transition-state theory on r2SCAN+rVV10 gives the reaction Si-O + HF → Si-F + H-O of one molecule with one Si-O bond in methylated silica glass (SiCOH) with three Si atoms for every two methyl groups (simulation cell Si₂₇C₁₈O₄₅H₅₄) (at one 1.64 Å bond selected for a low product energy, attacked Si coordinated by 3 O and 1 C, leaving O by 2 Si, Si–O–Si angle 134°) (remark: not checked against measurements; the glass is a bond-switching model; no tunnelling or back reaction) a log10 of the prefactor in s⁻¹ (including the zero-point term, 25 °C) of 13.1, a log10 of the rate constant in s⁻¹ (once the molecule is beside the bond, 400 °C) of 3.7, a log10 of the rate per bond in s⁻¹ (in equilibrium with the gas at 1 bar, 400 °C) of -0.2, a log10 of the prefactor in s⁻¹ (including the zero-point term, 400 °C) of 12.4, a log10 of the rate constant in s⁻¹ (once the molecule is beside the bond, 900 °C) of 7.2 and a log10 of the rate per bond in s⁻¹ (in equilibrium with the gas at 1 bar, 900 °C) of 2.3.
transition-state theory on r2SCAN+rVV10 predicts that the reaction Si-C + NH3 → Si-NH2 + H-C of one molecule with one Si-C bond in hydrogenated amorphous silicon carbonitride (SiCN:H) with 39% H (modelled as Si36N22C28H54) (at one 1.96 Å bond picked for a low transition state, with the attacked Si bonded to 1 N and 3 C, and the leaving C to 1 H and 3 Si at angles of 102°, 111° and 121° to the bond) (remark: not checked against measurements; the glass is a bond-switching model; no tunnelling or back reaction) has a log10 of the prefactor in s⁻¹ (including the zero-point term, 25 °C) of 11.4, a log10 of the rate constant in s⁻¹ (once the molecule is beside the bond, 400 °C) of 4.8, a log10 of the rate per bond in s⁻¹ (in equilibrium with the gas at 1 bar, 400 °C) of 0.4, a log10 of the prefactor in s⁻¹ (including the zero-point term, 400 °C) of 11.4, a log10 of the rate constant in s⁻¹ (once the molecule is beside the bond, 900 °C) of 7.6 and a log10 of the rate per bond in s⁻¹ (in equilibrium with the gas at 1 bar, 900 °C) of 2.5.